First-principles data

When molybdenum mononitride (P63/mmc) is calculated with PBE+SOC, the mean density of states in a window of roughly ±0.2 eV centred on EF is 0.365 states/eV per atom.

We ran vdW-DF-C09 on As3 Ga2 In1 (P3m1) and found that its mean atomic volume is 25.2 Å³ per atom.

We ran LDA on a two-dimensional structure of Mo1 S1 Se1 (uniaxial ΔL/L0 = -0.8% along the in-plane direction orthogonal to a shortest lattice vector) (remark: doubtful) and found that its conduction band minimum below the vacuum level is 4.50 eV.

When PtCu (P-6m2) is calculated with PBEsol (remark: doubtful: it includes the strain energy of another functional's geometry), the relative total energy (Cmmm phase taken as zero) is -53.41 meV atom⁻¹.